DFT results

r²SCAN+rVV10 gives the reaction Hf-O + H2O → Hf-OH + H-O of one molecule with one Hf-O bond in a-HfO2 (at one 2.2 Å bond picked as typical, with the attacked Hf bonded to 6 O, and the leaving O to 4 Hf at angles of 99°, 102° and 105° to the bond, at the transition state) (remark: a learned potential made the glass; other bonds change too; the attacked bond doesn't fully break; a higher saddle may lie on the way) a Bader charge of the attacked Hf of 2.64 e, a Bader charge of the leaving O of -1.38 e, a Bader charge of the molecule's O of -1.32 e and a Bader charge of the transferred H of 0.66 e.

r²SCAN+rVV10 gives the reaction Hf-O + H2 → Hf-H + H-O of one molecule with one Hf-O bond in amorphous HfSiO4 (at one 2.24 Å bond picked as typical, with the attacked Hf bonded to 6 O, and the leaving O to 1 Si and 2 Hf at angles of 104° and 127° to the bond, with the molecule beside it, before it reacts) (remark: a learned potential made the glass) a Bader charge of the attacked Hf of 2.66 e, a Bader charge of the leaving O of -1.51 e, a Bader charge of the molecule's attacking H of -0.02 e and a Bader charge of the transferred H of 0.02 e.

r²SCAN+rVV10 gives the reaction Hf-O + H2O → Hf-OH + H-O of one molecule with one Hf-O bond in amorphous HfAl2O5 (at one 2.07 Å bond picked for a low transition state, with the attacked Hf bonded to 7 O, and the leaving O to 2 Al and 1 Hf at angles of 103° and 104° to the bond, in the product) (remark: a learned potential made the glass; other bonds change too; the attacked bond doesn't fully break) a Bader charge of the attacked Hf of 2.63 e, a Bader charge of the leaving O of -1.44 e, a Bader charge of the molecule's O of -1.27 e and a Bader charge of the transferred H of 0.66 e.

r²SCAN+rVV10 predicts that the reaction Hf-N + HF → Hf-F + H-N of one molecule with one Hf-N bond in a-Hf2Si2O5N2 (at one 2.33 Å bond picked for a low transition state, with the attacked Hf bonded to 3 N and 2 O, and the leaving N to 2 Si and 2 Hf at angles of 85°, 87° and 141° to the bond, in the product) (remark: a learned potential made the glass; other bonds change too; the molecule falls apart with no barrier; the attacked bond doesn't fully break) has a Bader charge of the attacked Hf of 2.51 e, a Bader charge of the leaving N of -2.02 e, a Bader charge of the molecule's F of -0.80 e and a Bader charge of the transferred H of 0.48 e.